| Crystal | Symmetry | Functional | Ionization energy [eV] |
|---|---|---|---|
| Ba2CdAs2 (130) | #36 | r2SCAN+rVV10 | 3.3 |
| LiLa2FeO6 (0001) | #148 | DFT (r2SCAN) | 4.9 |